AuI (P-3m1) by HSE06+D3 => mass density 8.691 g/cm3, average nearest-neighbor distance 2.845 Å, lattice constant a 4.361 Å, lattice constant c 7.513 Å, average distance from the Au site to its 7 nearest neighbors 2.885 Å; vs lab value: AuI (tetragonal, P42/ncm): density = 8.25 g/cm³